Computed values

Within HSE06 on r2SCAN geometries, an O atom (bonded to 1 In, 1 Ga and 1 Zn; 3.28 Å from the defect) at interstitial H (charge -1; as H on metal; nearest metals In at 1.8 Å, Zn at 2.7 Å, Zn at 2.7 Å, Ga at 2.9 Å and Ga at 3.3 Å) in amorphous InGaZnO4 of low density (5.24 g/cm³) (remark: such values missed their lab check; a learned potential made the glass; usually not the lowest form at this charge) is found to have a quadrupole coupling C_Q of ¹⁷O of 5.30 MHz.